Computed values

## Zr4PdGa intermetallic [I422]
r²SCAN results
hyperbolic bandwidth: 0.00 eV
mean ε2 over 800–2500 nm (interband only, no Drude term): 57

## Ba3Ir4Si16 (barium iridium silicide) [I4/mmm]
r²SCAN results
hyperbolic bandwidth: 0.00 eV
mean ε2 over 800–2500 nm (interband only, no Drude term): 46

## Ti5Au2Si2 [Cmce]
r²SCAN results
hyperbolic bandwidth: 0.00 eV
mean ε2 over 800–2500 nm (interband only, no Drude term): 45

## Sc3Te2Se [C2/m]
r²SCAN results
hyperbolic bandwidth: 0.00 eV
mean ε2 over 800–2500 nm (interband only, no Drude term): 27

## Sc2Ni4AlSi3 (scandium nickel aluminum silicide) [P-4m2]
r²SCAN results
hyperbolic bandwidth: 0.00 eV
mean ε2 over 800–2500 nm (interband only, no Drude term): 29

## Mg14ZnSn intermetallic [P-6m2]
r²SCAN results
hyperbolic bandwidth: 0.00 eV
mean ε2 over 800–2500 nm (interband only, no Drude term): 82

## Mg5Rh2 intermetallic [R-3m]
r²SCAN results
hyperbolic bandwidth: 0.00 eV
mean ε2 over 800–2500 nm (interband only, no Drude term): 35

## Ca5Pd4Au intermetallic [P4/mmm]
r²SCAN results
hyperbolic bandwidth: 0.00 eV
mean ε2 over 800–2500 nm (interband only, no Drude term): 40

## Sc3Sn7 intermetallic [Cmmm]
r²SCAN results
hyperbolic bandwidth: 0.00 eV
mean ε2 over 800–2500 nm (interband only, no Drude term): 61

## MgZr2Cu2 [P4/mbm]
r²SCAN results
hyperbolic bandwidth: 0.00 eV
mean ε2 over 800–2500 nm (interband only, no Drude term): 40

## CoNiZn2 intermetallic [I4/mmm]
r²SCAN results
hyperbolic bandwidth: 0.00 eV
mean ε2 over 800–2500 nm (interband only, no Drude term): 44

## L10 PtZn [P4/mmm]
r²SCAN results
hyperbolic bandwidth: 0.00 eV
mean ε2 over 800–2500 nm (interband only, no Drude term): 11

## AgAl intermetallic [P4/nmm]
r²SCAN results
hyperbolic bandwidth: 0.00 eV
mean ε2 over 800–2500 nm (interband only, no Drude term): 41

## ScCo4Si2 (scandium cobalt silicide) [P4_2/mnm]
r²SCAN results
hyperbolic bandwidth: 0.00 eV
mean ε2 over 800–2500 nm (interband only, no Drude term): 43

## ScZn4Al [C2/m]
r²SCAN results
hyperbolic bandwidth: 0.00 eV
mean ε2 over 800–2500 nm (interband only, no Drude term): 31

## Sr4ZnGa intermetallic [P4/mmm]
r2SCAN+rVV10 results
hyperbolic bandwidth: 0.00 eV
mean ε2 over 800–2500 nm (interband only, no Drude term): 32